Simulation summary

* Pb₂BiNbO₆ (space group R3): hybrid DFT (HSE06) calculated band gap 3.92 eV
* silver antimony disulfide (AgSbS₂) (space group C2): DFT (r2SCAN) hole mass in the lightest direction 0.48 mₑ, hole mass in the heaviest direction 0.89 mₑ, density-of-states mass of the holes 1.36 mₑ, holes' distance to the next band at their edge 0.18 eV, holes' least distance to the next band, among the states near their edge 0.08 eV, distance from the holes' edge to the other spin's 0.00 eV
* RaPoO₃ (space group R3c): a calculation of effective masses (r2SCAN on HSE06's structure, without spin-orbit coupling) mean hole mass in r2SCAN 0.78 mₑ, density-of-states mass of the electrons 1.59 mₑ, electron mass in the lightest direction 0.55 mₑ, electron mass in the heaviest direction 0.75 mₑ, electrons' distance to the next band at their edge 0.04 eV, density-of-states mass of the holes 0.76 mₑ
* tin difluoride (SnF₂) (space group P4/nmm): r2SCAN with independent particles and HSE06's gap, at long wavelengths long-wave birefringence by independent particles 0.087, long-wave refractive index by independent particles 1.75
* In₂O₂IBr (space group Pmm2): r2SCAN+rVV10 volume 22.7 Å³/atom
* half-Heusler TiIrSb (space group F-43m): r2SCAN+rVV10 lowest optical vibration at Γ 195 cm⁻¹, highest vibration at Γ, with the longitudinal shift 268 cm⁻¹, mean frequency of the polar vibrations 210 cm⁻¹
* MgSn₂F₆ (space group P3m1): hybrid DFT (HSE06) calculated least direct gap 5.35 eV, calculated band gap with spin-orbit coupling 5.08 eV
* double perovskite Cs₂InSbCl₆: hybrid DFT (HSE06) formation energy -1.43 eV/atom
* hexagonal La(OH)3 (space group P63/m): hybrid DFT (HSE06) volume 10.3 Å³/atom
* CaIrZnH₆ (space group F-43m), no spin: DFT (r2SCAN) calculated band gap 0.00 eV
* dimagnesium titanate (Mg₂TiO₄) (space group Cmmm): r2SCAN, of the electrons alone, at long wavelengths refractive index 1.933, birefringence 0.380; vs expt.: Mg2TiO4 (cubic, Fd-3m): refractive index = 1.959 (at 589 nm)
* Li₂CaTeI₂ (space group I4/mmm): r2SCAN+rVV10 formation energy -1.52 eV/atom
* SbPSe₃ (space group R3m): r2SCAN+rVV10 with independent particles and HSE06's gap electronic permittivity by independent particles 31.29, spread of the onset of absorption between polarisations 0.01 eV, absorption coefficient at 589 nm 67.77 per μm
* caesium hexafluorotantalate (CsTaF₆) (space group R-3): HSE06, on the structure from r2SCAN electronic permittivity in HSE06 2.09
* YRh₂Si₂ (space group I4/mmm), element: Rh: DFT (r2SCAN) mean screening shift of Rh 3d5/2 0.36 eV
* Lu₃Ni₄Ir₂B₃ (space group C222): DFT (r2SCAN) root-mean-square Fermi velocity 2.53 10⁵ m/s
* Na2TiO3 (space group C2/c): hybrid DFT (HSE06) calculated least direct gap 5.52 eV
* CuAsTe (space group Pnma): DFT (r2SCAN) formation energy -0.07 eV/atom
* TlBa₂O₃F (space group I4mm): r2SCAN+rVV10 formation energy -2.47 eV/atom
* CsPdTlP₂ (space group Cmcm): DFT (r2SCAN) electronic permittivity 14.38
* RuSb (space group P2₁3): DFT (r2SCAN) formation energy 0.08 eV/atom
* Y4Al2Te (space group I-42d): DFT (r2SCAN) density 4.68 g/cm³, cohesive energy 4.37 eV/atom, states at Fermi level 0.38 per eV per atom
* MgWP₂ (space group R-3m): hybrid DFT (HSE06) calculated band gap 0.33 eV
* Ti2TcRh (space group Fm-3m): DFT (r2SCAN) phonon-limited resistivity at 300 K 8.9 μΩ cm